Calculated properties

amorphous W45Si30N25, melt-quenched; PBEsol (remark: its elements have begun to separate, so it may depend on the cell's size; a learned potential made the glass); shortest distance from N to the nearest N: 2.35 Å; shortest distance from N to the nearest Si: 1.68 Å; shortest distance from N to the nearest W: 1.84 Å; shortest distance from Si to the nearest Si: 2.28 Å; shortest distance from Si to the nearest W: 2.35 Å; shortest distance from W to the nearest W: 2.50 Å
orthorhombic RhSi in Pnma, No. 62, random substitution of rhodium by nitrogen, concentration 12% on the rhodium sublattice, 6.0 per 100 sites overall; PBEsol (remark: many defects may have changed form on relaxing); shortest distance from N to the nearest N: 2.50 Å; shortest distance from N to the nearest Rh: 2.09 Å; shortest distance from N to the nearest Si: 1.71 Å; shortest distance from Rh to the nearest Rh: 2.71 Å; shortest distance from Rh to the nearest Si: 2.27 Å; shortest distance from Si to the nearest Si: 2.54 Å
amorphous W72B18N10, melt-quenched; PBEsol (remark: a learned potential made the glass); shortest distance from N to the nearest N: 2.48 Å; shortest distance from N to the nearest B: 2.39 Å; shortest distance from N to the nearest W: 1.96 Å; shortest distance from B to the nearest B: 1.69 Å; shortest distance from B to the nearest W: 2.09 Å; shortest distance from W to the nearest W: 2.48 Å
amorphous W30Si45N25, melt-quenched; PBEsol (remark: not fully relaxed; a learned potential made the glass); shortest distance from N to the nearest N: 2.38 Å; shortest distance from N to the nearest W: 1.83 Å; shortest distance from N to the nearest Si: 1.68 Å; shortest distance from W to the nearest W: 2.53 Å; shortest distance from W to the nearest Si: 2.35 Å; shortest distance from Si to the nearest Si: 2.26 Å